First-principles data

With LAK with a full core hole on r²SCAN geometries, we obtain for an O atom (neighbours Ga at 1.84 Å (which has 4 O), Ga at 1.90 Å (4 O), In at 2.11 Å (4 O); 2.3 Å from the defect) at an O vacancy (charge +2; the missing O was bonded to 1 In and 2 Ga; nearest metals In at 2.5 Å, Ga at 2.6 Å, Ga at 2.8 Å, Zn at 3.3 Å and Zn at 3.3 Å) in low-density amorphous structure of InGaZnO4 at 4.75 grams per cubic centimetre (1 eV broadening, energy scale calibrated to ZnO's measured peak) (remark: not checked against measurements; a learned potential made the glass) a cross section at the 1st of 3 maxima in the O K-edge NEXAFS spectrum of 0.72 Mb, a X-ray absorption cross-section σ at the 2nd of 3 O K-edge peaks of 1.11 Mb and a σ_peak (O K-edge XAS, peak 3 of 3) of 0.80 Mb.